{"formula": "initially bare NbN(100) after substitution of 7.7 N per nm², each by 3 F", "case": "surface area of 0.78 nm² per cell", "xc": "r2SCAN+rVV10", "remark": "a rebuilt layer, which a real surface needn't reach; from a provisional projection; r2SCAN+rVV10's magnetism here may be an artefact; the slab may be too thin", "mean ICOHP of the intact back bonds to N before the modification (lifted surface Nb bonded to 2 F of the added atoms) [eV]": -2.99, "mean ICOHP of the intact back bonds to N after the modification (lifted surface Nb bonded to 2 F of the added atoms) [eV]": -3.63}
{"formula": "GaN(0001) surface with 3/4 ML NH2 and 1/4 ML NH3 atop Ga, after substitution of Cl for 2.9 NH2 per nm²", "case": "surface area of 1.05 nm² per cell", "xc": "r2SCAN+rVV10", "remark": "from a provisional projection; the polar slab has an unscreened field", "mean ICOHP of the intact back bonds to N before the modification (surface Ga bonded to 1 Cl of the added atoms) [eV]": -5.64, "mean ICOHP of the intact back bonds to N after the modification (surface Ga bonded to 1 Cl of the added atoms) [eV]": -5.84}
{"formula": "a rearranged form of bare β-Si3N4(0001), after adsorbing 6.0 HF per nm²", "case": "1.50 nm² cell", "xc": "r2SCAN+rVV10", "remark": "a rebuilt layer, which a real surface needn't reach; from a provisional projection", "mean ICOHP of the intact back bonds to N before the modification (surface Si bonded to 1 F of the added atoms) [eV]": -8.46, "mean ICOHP of the intact back bonds to N after the modification (surface Si bonded to 1 F of the added atoms) [eV]": -8.39}
{"formula": "AlN(10-10), with one OH on each top Al and one H on each top N, after adsorbing 8.6 HCl per nm²", "case": "0.93 nm² cell", "xc": "r2SCAN+rVV10", "remark": "a rebuilt layer, which a real surface needn't reach; from a provisional projection; the starting surface has a lower form", "mean ICOHP of the intact back bonds to N before the modification (lifted surface Al bonded to 4 Cl of the added atoms) [eV]": -5.42, "mean ICOHP of the intact back bonds to N after the modification (lifted surface Al bonded to 4 Cl of the added atoms) [eV]": -4.18}